Simulation summary

1. silanol-terminated SiO₂ (α-cristobalite, (101) face) with 4.9 single ≡Si–OH sites per nm², surface O atom (bonded to H and Si, and to Ru of the adsorbate; 0.3 Å below the adsorbate-free surface's top heavy atom) beside the adsorbed product of the step O-Ru(C5H5)* + H2 → O-RuH* + CpH (earlier: RuCp2 binds at O-H and loses Cp as CpH), coverage 0.61 per nm²: r2SCAN+rVV10 (remark: the product may have lower forms) bond length O-H 0.97 Å, bond length O-Si 1.67 Å, bond length O-Ru (to the adsorbate) 2.19 Å